Simulation summary

When MoMn8Ru3 (space group P3m1, No. 156) is calculated with DFT-r2SCAN, the Mn–Mn nearest-neighbor distance is 2.29 Å, the Mn–Ru nearest-neighbor distance is 2.76 Å and the Mo–Ru nearest-neighbor distance is 2.78 Å.
When La8Sb4AsSe3 (space group R-3m, No. 166) is calculated with r²SCAN+rVV10, the La–As nearest-neighbor distance is 3.09 Å, the La–Se nearest-neighbor distance is 3.13 Å and the La–Sb nearest-neighbor distance is 3.19 Å.
We ran r²SCAN+U on CdFeSnO4 (space group Imma, No. 74) and found that its Sn–O nearest-neighbor distance is 2.04 Å, its Fe–O nearest-neighbor distance is 2.12 Å and its Cd–O nearest-neighbor distance is 2.17 Å.
When Li2UAt6 (space group P-31m, No. 162) is calculated with r²SCAN+rVV10, the Li–At nearest-neighbor distance is 3.09 Å and the U–At nearest-neighbor distance is 3.11 Å.
We ran DFT-r2SCAN on CaIn4Sn (space group Cmcm) and found that its In–In nearest-neighbor distance is 3.01 Å, its Ca–Sn nearest-neighbor distance is 3.23 Å and its In–Sn nearest-neighbor distance is 3.23 Å.
When AgNiCo4S8 (space group F-43m, No. 216) is calculated with DFT-r2SCAN, the Co–S nearest-neighbor distance is 2.22 Å, the Ni–S nearest-neighbor distance is 2.24 Å and the Ag–S nearest-neighbor distance is 2.37 Å.
When LaScZn2 (space group P4/mmm, No. 123) is calculated with DFT-r2SCAN, the Sc–Zn nearest-neighbor distance is 2.86 Å and the La–Zn nearest-neighbor distance is 3.30 Å.
We ran DFT-r2SCAN on La3Ag2In7 (space group R-3m, No. 166) and found that its Ag–In nearest-neighbor distance is 2.84 Å, its In–In nearest-neighbor distance is 2.97 Å, its La–In nearest-neighbor distance is 3.51 Å and its La–Ag nearest-neighbor distance is 3.53 Å.
We ran DFT-r2SCAN on Ca2MgPt4Ga3 (space group P-4m2) and found that its Pt–Ga nearest-neighbor distance is 2.49 Å, its Mg–Pt nearest-neighbor distance is 2.61 Å and its Ca–Pt nearest-neighbor distance is 3.15 Å.
When Y2Ni7P4 (space group Pmn21, No. 31) is calculated with DFT-r2SCAN, the Ni–P nearest-neighbor distance is 2.13 Å and the Y–P nearest-neighbor distance is 2.81 Å.
We ran DFT-r2SCAN on BaRhSi2 (space group Cmcm, No. 63) and found that its Rh–Si nearest-neighbor distance is 2.44 Å and its Ba–Si nearest-neighbor distance is 3.36 Å.
When C24H22Cu2I2N4 (space group P-1, No. 2) is calculated with r²SCAN+rVV10, the H–C nearest-neighbor distance is 1.08 Å, the N–C nearest-neighbor distance is 1.33 Å, the C–C nearest-neighbor distance is 1.39 Å, the N–Cu nearest-neighbor distance is 1.94 Å and the Cu–I nearest-neighbor distance is 2.54 Å.
We ran DFT-r2SCAN on MgCo6As2P2 (space group Amm2, No. 38) and found that its Co–P nearest-neighbor distance is 2.16 Å, its Co–As nearest-neighbor distance is 2.26 Å and its Mg–P nearest-neighbor distance is 2.70 Å.
We ran DFT-r2SCAN on Co3NiAs12 (space group R-3, No. 148) and found that its Co–As nearest-neighbor distance is 2.33 Å and its Ni–As nearest-neighbor distance is 2.37 Å.
We ran DFT-r2SCAN on Hf6MnSb2 (space group P-62m, No. 189) and found that its Hf–Mn nearest-neighbor distance is 2.62 Å and its Hf–Sb nearest-neighbor distance is 2.97 Å.
We ran r²SCAN+U on Rb3MnF7 (space group P4/mbm, No. 127) and found that its Mn–F nearest-neighbor distance is 1.81 Å and its Rb–F nearest-neighbor distance is 2.78 Å.